Simulation summary

We ran GGA-PBEsol on the band of the Si-H stretch of SiH bonded to three Si (one mode per cell) at the reacting site after the step GeH3* → GeH* + H2(g) (at two bonded surface atoms (Si-GeH3 and Si-H)) on Si(110) slab with H atoms on the remaining surface sites (1.3 nm² per periodic cell) (remark: the product may have lower forms) and found that its wave number (harmonic) is 2103 cm^-1. We ran RPBE at r2SCAN's lattice on Si-site Ge next to O-site C in α-quartz SiO₂ (P3₂21) (charge 0, C1 symmetry, local vibrational mode: the only one, an asymmetric Si-C-Ge stretch, in a phonon gap) (remark: its lab check passed, but had no case like this) and found that its wave number within the harmonic approximation is 1006 cm^-1.